DFT results

According to r²SCAN, the 3C-SiC/amorphous Si0.9B0.1O1.95 interface (remark: a learned potential made the glass; this method failed its lab check) has a density ρ of the insulating film of 2.232 g/cc and an insulator's high-frequency relative permittivity ε_∞ of 2.149.
According to r²SCAN, the GaN/amorphous Nd0.6Sc0.4O1.09N0.27 interface (remark: a learned potential made the glass) has a density ρ of the insulating film of 5.545 g/cc and an insulator's high-frequency relative permittivity ε_∞ of 4.717.
At the r²SCAN level, the Si/amorphous Si0.6Ho0.4O1.8 interface (remark: a learned potential made the glass; this method failed its lab check) shows a density ρ of the insulating film of 4.749 g/cc and an insulator's high-frequency relative permittivity ε_∞ of 2.756.
At the r²SCAN level, the GaN/amorphous Ga0.8Sc0.2O1.09N0.27 interface (remark: a learned potential made the glass) shows a density ρ of the insulating film of 4.756 g/cc and an insulator's high-frequency relative permittivity ε_∞ of 3.915.
According to r²SCAN, amorphous Ta0.6Zr0.4O2.3 on 4H-SiC (remark: a learned potential made the glass) has a density ρ of the insulating film of 6.409 g/cc and an insulator's high-frequency relative permittivity ε_∞ of 4.076.
According to r²SCAN, amorphous Y0.8Ga0.2O1.5 on 4H-SiC (remark: a learned potential made the glass) has a density ρ of the insulating film of 5.003 g/cc and an insulator's high-frequency relative permittivity ε_∞ of 3.707.
According to r²SCAN, the GaP/amorphous Pr2Si2O7 interface (remark: a learned potential made the glass; this method failed its lab check) has a density ρ of the insulating film of 4.643 g/cc and an insulator's high-frequency relative permittivity ε_∞ of 3.171.
At the r²SCAN level, amorphous Si0.9Mg0.1O1.9 on 4H-SiC (remark: a learned potential made the glass) shows a density ρ of the insulating film of 2.335 g/cc and an insulator's high-frequency relative permittivity ε_∞ of 2.215.
According to r²SCAN, the GaN/amorphous GeSiO4 interface (remark: a learned potential made the glass) has a density ρ of the insulating film of 2.996 g/cc and an insulator's high-frequency relative permittivity ε_∞ of 2.359.
According to r²SCAN, amorphous Zn0.9Ti0.1O1.1 on monolayer MoS2 (remark: a learned potential made the glass; this method failed its lab check) has a density ρ of the insulating film of 5.171 g/cc and an insulator's high-frequency relative permittivity ε_∞ of 4.192.
At the r²SCAN level, the monolayer MoS2/amorphous Mg0.6La0.4O1.2 interface (remark: a learned potential made the glass; this method failed its lab check) shows a density ρ of the insulating film of 4.620 g/cc and an insulator's high-frequency relative permittivity ε_∞ of 3.540.
According to r²SCAN, the GaN/amorphous La0.8Sc0.2O1.09N0.27 interface (remark: a learned potential made the glass) has a density ρ of the insulating film of 5.633 g/cc and an insulator's high-frequency relative permittivity ε_∞ of 4.678.